Computed values

crystal; symmetry; functional; result
LiFeP; P4/nmm; r²SCAN; "plasma energy 1.21 eV; √⟨v_F²⟩ 2.62 ×10⁵ m/s; product of resistivity and mean free path 95.6 ×10⁻¹⁶ Ω m²; lowest plasma frequency ω_p 1.07 eV; maximum Drude plasma frequency 1.28 eV; resistivity–mean free path product along the best axis 82.1 ×10⁻¹⁶ Ω m²"
ScAu₂Al₄; Pnma; r²SCAN; density of states at the Fermi level 0.26 per eV per atom
ZrRhSi; P-62m; r²SCAN; enthalpy of formation -1.1 eV atom⁻¹
Ti₃Rh₂Si₃; Cmcm; r²SCAN; "first-neighbor distance r(Si–Si) 2.31 Å; shortest Rh–Si bond length 2.32 Å; shortest Ti–Si bond length 2.59 Å"
Li₂In₂GeSe₆; Cc; r2SCAN+rVV10; "hole mass along an axis tilted 12° from [10−1] 0.94 m₀; m*_h,b 1.5 m₀; hole mass along an axis tilted 12° from [101] 1.9 m₀"
V₂Co₃Ga₂; R-3m; r²SCAN; "absolute value of the nuclear quadrupole coupling constant of gallium 15.7 MHz; highest ν_NQR(Ga) 7.86 MHz"
K₂Mn₂US₆; C2/m; r²SCAN; volume 25 Å3/atom
wurtzite mercury sulfide; P6₃mc; r2SCAN+rVV10; electric field gradient V_zz at S -0.01 ×10²¹ V/m²